First-principles data

[PBE+D3(BJ)] ordered W0.5Mo0.5S0.75Se1.25 [P3m1]: lattice constant a = 3.229 Å, lattice constant c = 25.02 Å, density = 7.722 g/cm³, mean distance to the nearest neighbour = 2.469 Å
[BLYP] ordered PbS0.5Se0.5 [P4/mmm], uniaxially strained by +1% along [001] (remark: without LO-TO splitting): top optical phonon = 86 cm-1
[GW (G0W0@PBE)] rutile SnO2 [P42/mnm], (001)-plane biaxial strain: +2%: calculated band gap = 1.5 eV; vs observed: unstrained SnO2 (P42/mnm): band gap = 3.54 eV
[GFN1-xTB (tight binding)] InN [P63/mmc]: bulk modulus = 110 GPa; vs observed: InN (wurtzite, P63mc): bulk modulus = 139 GPa (X-ray)
[revPBE] hcp Cu [P63/mmc] (remark: doubtful: it includes the strain energy of another functional's geometry): energy relative to the fcc structure = 9.02 meV/atom
[PBEsol] HfTi2IrSi4 [Pm], +3% biaxial strain in the (001) plane: density of states within about 0.2 eV of the Fermi level = 0.514 states/eV per atom, energy relative to the unstrained cell = 18.68 meV/atom, mean in-plane stress, positive in tension = 6.757 GPa
[rigid-ion Morse (force field)] GeTi3O8 [P312], -4.5% axial strain along [0001] at fixed cross-section (remark: without LO-TO splitting): top optical phonon = 1086 cm-1
[PBEsol] Pb3Se2Te [P-3m1], (0001)-plane biaxial strain: -0.75%: lattice constant a = 4.357 Å, lattice constant c = 10.85 Å, density = 8.444 g/cm³, mean distance to the nearest neighbour = 3.076 Å, shortest distance from Se to its first shell of neighbours = 3.052 Å, longest distance from Se to its first shell of neighbours = 3.057 Å